DFT results

Compound & Space group & System & Theory & Remark & Result \\
\hline
BaSrRhSi (barium strontium rhodium silicide) & R3m, rhombohedral & - & PET-OMat-S (machine-learned potential) & - & elastic modulus C$_{11}$ 53.48 GPa; elastic modulus C$_{12}$ 30.18 GPa; elastic modulus C$_{13}$ 0.27 GPa; elastic modulus C$_{33}$ -0.10 GPa; elastic modulus C$_{44}$ -0.13 GPa \\
NiTl$_2$F$_6$ (nickel thallium fluoride) & P$\bar{3}$m1, trigonal & at the lattice parameters of PdTl$_2$F$_6$ & PBEsol & - & elastic modulus C$_{11}$ 30.37 GPa; elastic modulus C$_{12}$ 16.81 GPa; elastic modulus C$_{13}$ 2.21 GPa; elastic modulus C$_{33}$ 19.30 GPa; elastic modulus C$_{44}$ 0.43 GPa \\
SnCsPBr$_6$ & P312, trigonal & - & r²SCAN & - & elastic modulus C$_{11}$ 16.37 GPa; elastic modulus C$_{12}$ 18.30 GPa; elastic modulus C$_{13}$ 9.25 GPa; elastic modulus C$_{33}$ 12.41 GPa; elastic modulus C$_{44}$ 4.46 GPa \\
Al$_3$In$_3$N$_2$As$_4$ & P3m1, trigonal & - & MACE-MPA-0 (machine-learned potential) & - & elastic modulus C$_{11}$ -8.17 GPa; elastic modulus C$_{12}$ 155.0 GPa; elastic modulus C$_{13}$ 55.20 GPa; elastic modulus C$_{33}$ 152.2 GPa; elastic modulus C$_{44}$ 16.76 GPa \\
Ti$_3$IrNi$_3$Si$_5$ (titanium iridium nickel silicide) & R3m, rhombohedral & - & MACE-MPA-0 (machine-learned potential) & - & elastic modulus C$_{11}$ 185.4 GPa; elastic modulus C$_{12}$ 111.3 GPa; elastic modulus C$_{13}$ 114.6 GPa; elastic modulus C$_{33}$ 168.3 GPa; elastic modulus C$_{44}$ -36.90 GPa \\
TiNb$_2$Mo$_4$ intermetallic & R3m, rhombohedral & - & PET-OMAD-S (machine-learned potential) & - & elastic modulus C$_{11}$ 252.2 GPa; elastic modulus C$_{12}$ 141.4 GPa; elastic modulus C$_{13}$ 141.7 GPa; elastic modulus C$_{33}$ 281.1 GPa; elastic modulus C$_{44}$ -12.62 GPa \\
Na$_2$FeH$_4$ (sodium iron hydride) & I4/mmm, tetragonal & - & PBEsol & doubtful & elastic modulus C$_{11}$ 95.83 GPa; elastic modulus C$_{12}$ 7.93 GPa; maximum site-projected spin moment 0.959 Bohr magnetons; Hill-averaged Poisson ratio 0.158; polycrystalline P-wave velocity 5.620 km s⁻¹; transverse sound velocity v$_t$ of the polycrystalline aggregate 3.582 km s⁻¹ \\
HfIr$_2$NiGe$_2$ (hafnium iridium nickel germanide) & P$\bar{4}$m2, tetragonal & - & MACE-MPA-0 (machine-learned potential) & - & elastic modulus C$_{11}$ 164.3 GPa; elastic modulus C$_{12}$ 176.2 GPa; elastic modulus C$_{13}$ 154.7 GPa; elastic modulus C$_{33}$ 155.8 GPa; elastic modulus C$_{44}$ -2.44 GPa \\
rock-salt InAs & Fm$\bar{3}$m, cubic & - & GFN1-xTB (tight binding) & - & elastic modulus C$_{11}$ 295.5 GPa; elastic modulus C$_{12}$ -7.97 GPa; elastic modulus C$_{44}$ -5.66 GPa \\
Mg$_2$InBi$_5$ intermetallic & I4/mmm, tetragonal & - & PBEsol & doubtful & elastic modulus C$_{11}$ 60.81 GPa; elastic modulus C$_{12}$ 46.85 GPa \\
SmAgAuGa$_2$ intermetallic & P4/nmm, tetragonal & - & SevenNet-0 (machine-learned potential) & - & elastic modulus C$_{11}$ 84.61 GPa; elastic modulus C$_{12}$ 71.08 GPa; elastic modulus C$_{13}$ 81.11 GPa; elastic modulus C$_{33}$ 106.8 GPa; elastic modulus C$_{44}$ -4.26 GPa \\
CClP & I4mm, tetragonal & - & MACE-MPA-0+D3(BJ) (machine-learned potential) & - & elastic modulus C$_{11}$ 2.75 GPa; elastic modulus C$_{12}$ 8.16 GPa; elastic modulus C$_{13}$ 2.35 GPa; elastic modulus C$_{33}$ 27.27 GPa; elastic modulus C$_{44}$ -2.58 GPa \\
KNi2IO6 & R3 & - & PBEsol & not the ground state; doubtful: the run may have ended in a false, metastable or unconverged electronic or spin state & elastic modulus C$_{11}$ 1.35 GPa; elastic modulus C$_{12}$ -75.58 GPa; elastic modulus C$_{13}$ -143.7 GPa; elastic modulus C$_{33}$ -88.96 GPa; elastic modulus C$_{44}$ 25.24 GPa; maximum site-projected spin moment 1.529 Bohr magnetons \\
PbCdTe$_2$ (lead cadmium telluride) & P3m1, trigonal & - & PBEsol & - & elastic modulus C$_{11}$ 40.46 GPa; elastic modulus C$_{12}$ 22.30 GPa; elastic modulus C$_{13}$ 22.39 GPa; elastic modulus C$_{33}$ 47.92 GPa; elastic modulus C$_{44}$ -17.69 GPa \\
In9GaPb2 & P4/mmm & - & PET-OMat-S (machine-learned potential) & doubtful: it relaxed to a cell whose proportions differ from the given one's by over 8% & elastic modulus C$_{11}$ 30.87 GPa; elastic modulus C$_{12}$ 36.00 GPa; elastic modulus C$_{13}$ 33.00 GPa; elastic modulus C$_{33}$ 35.75 GPa; elastic modulus C$_{44}$ 2.24 GPa \\
TiAuAg intermetallic & I4mm, tetragonal & - & PBEsol & doubtful: the cell is unstable against strain in DFT & elastic modulus C$_{11}$ 160.5 GPa; elastic modulus C$_{12}$ 178.5 GPa; elastic modulus C$_{13}$ 113.2 GPa; elastic modulus C$_{33}$ 254.9 GPa; elastic modulus C$_{44}$ 78.73 GPa \\